Calculated properties

Within ωB97M-V//ωB97X-D3(BJ), the bimolecular oxidative-addition reaction between Ru(CH$_{2}$CHCH$_{2}$)$_{2}$(g) and SiH$_{2}$Cl$_{2}$(g) producing RuH(CH$_{2}$CHCH$_{2}$)$_{2}$(SiHCl$_{2}$)(g) is found to have an Eckart tunnelling correction κ for the highest-energy TS at 100 °C of 1, an Eckart tunnelling correction κ for the highest-energy TS at 200 °C of 1, an Eckart tunnelling correction κ for the highest-energy TS at 300 °C of 1 and an Eckart tunnelling correction κ for the highest-energy TS at 400 °C of 1.